Computed values

[PET-OMat-S (machine-learned potential)] trigonal Fe₅Sn (space group P3̄m1, no. 164): elastic modulus C44 = 52.93 GPa, isotropic Poisson ratio (VRH) = 0.316, longitudinal wave speed c_L in a polycrystal = 4.744 km/s, isotropic aggregate V_S = 2.462 km/s, Debye temperature from elastic constants = 348.6 K
[PET-OMAD-S (machine-learned potential)] Ca2ZnNBi (space group P4/mmm): elastic modulus C44 = 62.09 GPa, isotropic Poisson ratio (VRH) = 0.189, longitudinal wave speed c_L in a polycrystal = 4.689 km/s, isotropic aggregate V_S = 2.904 km/s, Debye temperature from elastic constants = 351.7 K
[PET-OMat-S (machine-learned potential)] hexagonal Zr₂Co₃Al (space group P6₃/mmc, no. 194): elastic modulus C44 = 40.96 GPa, isotropic Poisson ratio (VRH) = 0.307, longitudinal wave speed c_L in a polycrystal = 5.856 km/s, isotropic aggregate V_S = 3.089 km/s, Debye temperature from elastic constants = 422.9 K
[r²SCAN] tetragonal ordered MgSe₀.₅Te₀.₅ (space group I4̄2d, no. 122): elastic modulus C44 = 22.88 GPa, isotropic Poisson ratio (VRH) = 0.339, longitudinal wave speed c_L in a polycrystal = 4.260 km/s, isotropic aggregate V_S = 2.102 km/s, Debye temperature from elastic constants = 226.8 K
[SevenNet-0 (machine-learned potential)] tetragonal Pt₈In (space group I4/mmm, no. 139): elastic modulus C44 = 60.52 GPa, isotropic Poisson ratio (VRH) = 0.418, longitudinal wave speed c_L in a polycrystal = 3.861 km/s, isotropic aggregate V_S = 1.452 km/s, Debye temperature from elastic constants = 194.0 K
[PET-OMat-S (machine-learned potential)] NiAu4Cu2 (space group I4/mmm): elastic modulus C44 = 62.19 GPa, isotropic Poisson ratio (VRH) = 0.371
[MACE-MPA-0+D3(BJ) (machine-learned potential)] InSe (space group Cm): elastic modulus C44 = 8.85 GPa, isotropic Poisson ratio (VRH) = 0.271
[MACE-MPA-0 (machine-learned potential)] tetragonal Fe₂Ge (space group I4/mmm, no. 139): elastic modulus C44 = 92.83 GPa, isotropic Poisson ratio (VRH) = 0.343, longitudinal wave speed c_L in a polycrystal = 5.311 km/s, isotropic aggregate V_S = 2.596 km/s, Debye temperature from elastic constants = 374.5 K
[EAM (force field)] tetragonal MoPt₃Cu₂ (space group P4/mmm, no. 123): elastic modulus C44 = 74.26 GPa, isotropic Poisson ratio (VRH) = 0.386, longitudinal wave speed c_L in a polycrystal = 3.995 km/s, isotropic aggregate V_S = 1.724 km/s, Debye temperature from elastic constants = 241.7 K
[PET-OMAD-S (machine-learned potential)] tetragonal ScPtPdZn (space group I4̄m2, no. 119): elastic modulus C44 = 75.80 GPa, isotropic Poisson ratio (VRH) = 0.337, longitudinal wave speed c_L in a polycrystal = 4.465 km/s, isotropic aggregate V_S = 2.215 km/s, Debye temperature from elastic constants = 298.0 K
[PET-MAD-S 1.6 (machine-learned potential)] tetragonal Ti₄CuBi₂ (space group I4/mcm, no. 140): elastic modulus C44 = 38.35 GPa, isotropic Poisson ratio (VRH) = 0.305, longitudinal wave speed c_L in a polycrystal = 4.130 km/s, isotropic aggregate V_S = 2.185 km/s, Debye temperature from elastic constants = 269.9 K
[PET-OMat-S (machine-learned potential)] tetragonal Mn₂VGeN (space group I4/mcm, no. 140): elastic modulus C44 = 61.21 GPa, max. Γ phonon freq. (computed cell) = 608.1 cm-1, isotropic Poisson ratio (VRH) = 0.267, longitudinal wave speed c_L in a polycrystal = 5.625 km/s, isotropic aggregate V_S = 3.171 km/s, Debye temperature from elastic constants = 467.5 K
[PET-OMat-S (machine-learned potential)] tetragonal MnFe₄Ni₁₅ (space group P4/mmm, no. 123): elastic modulus C44 = 133.8 GPa, isotropic Poisson ratio (VRH) = 0.260
[r²SCAN] tetragonal YNpSb₂ (space group P4/mmm, no. 123) (remark: doubtful): elastic modulus C44 = 23.13 GPa, isotropic Poisson ratio (VRH) = 0.243
[SevenNet-l3i5 (machine-learned potential)] tetragonal NbV₄Mn₅ (space group P4/mmm, no. 123): elastic modulus C44 = 44.78 GPa, isotropic Poisson ratio (VRH) = 0.407, longitudinal wave speed c_L in a polycrystal = 6.255 km/s, isotropic aggregate V_S = 2.478 km/s, Debye temperature from elastic constants = 362.7 K
[PET-OMat-S (machine-learned potential)] tetragonal IrCo₂Ni₂Al₅ (space group P4mm, no. 99): elastic modulus C44 = 122.3 GPa, isotropic Poisson ratio (VRH) = 0.290, longitudinal wave speed c_L in a polycrystal = 6.141 km/s, isotropic aggregate V_S = 3.339 km/s, Debye temperature from elastic constants = 481.1 K
[SevenNet-0 (machine-learned potential)] Co5Al (space group P-62m): elastic modulus C44 = 65.15 GPa, isotropic Poisson ratio (VRH) = 0.342, longitudinal wave speed c_L in a polycrystal = 5.894 km/s, isotropic aggregate V_S = 2.889 km/s, Debye temperature from elastic constants = 432.3 K
[PBEsol] chalcopyrite CuBS₂: elastic modulus C44 = 84.31 GPa, isotropic Poisson ratio (VRH) = 0.276, longitudinal wave speed c_L in a polycrystal = 7.218 km/s, isotropic aggregate V_S = 4.018 km/s, Debye temperature from elastic constants = 555.6 K
[PET-OMAD-S (machine-learned potential)] rhombohedral ScInS₂ (space group R3̄m, no. 166): elastic modulus C44 = 25.83 GPa, isotropic Poisson ratio (VRH) = 0.264, longitudinal wave speed c_L in a polycrystal = 4.597 km/s, isotropic aggregate V_S = 2.602 km/s, Debye temperature from elastic constants = 309.5 K
[PET-OMat-S (machine-learned potential)] WCu4Al3 (space group P4/mmm) (remark: doubtful: it relaxed to a cell whose proportions differ from the given one's by over 8%): elastic modulus C44 = 77.42 GPa, isotropic Poisson ratio (VRH) = 0.348, longitudinal wave speed c_L in a polycrystal = 4.978 km/s, isotropic aggregate V_S = 2.401 km/s, Debye temperature from elastic constants = 338.9 K
[PBEsol] tetragonal LiSr₂RuO₆ (space group I4/m, no. 87) (remark: doubtful): elastic modulus C44 = 27.81 GPa, isotropic Poisson ratio (VRH) = 0.332, longitudinal wave speed c_L in a polycrystal = 5.210 km/s, isotropic aggregate V_S = 2.616 km/s, Debye temperature from elastic constants = 385.0 K
[PET-OMat-S (machine-learned potential)] tetragonal MgSc₂Ni (space group P4/mmm, no. 123): elastic modulus C44 = 45.26 GPa, isotropic Poisson ratio (VRH) = 0.281, longitudinal wave speed c_L in a polycrystal = 5.358 km/s, isotropic aggregate V_S = 2.958 km/s, Debye temperature from elastic constants = 362.9 K
[SevenNet-0 (machine-learned potential)] trigonal Ti₂CoNi₂Si₄ (space group P3m1, no. 156): elastic modulus C44 = 1.95 GPa, isotropic Poisson ratio (VRH) = 0.452, longitudinal wave speed c_L in a polycrystal = 5.772 km/s, isotropic aggregate V_S = 1.711 km/s, Debye temperature from elastic constants = 241.9 K
[MEAM (force field)] tetragonal MnFe₄Ni₅ (space group P4/m, no. 83): elastic modulus C44 = 84.55 GPa, isotropic Poisson ratio (VRH) = 0.324, longitudinal wave speed c_L in a polycrystal = 5.717 km/s, isotropic aggregate V_S = 2.920 km/s, Debye temperature from elastic constants = 431.0 K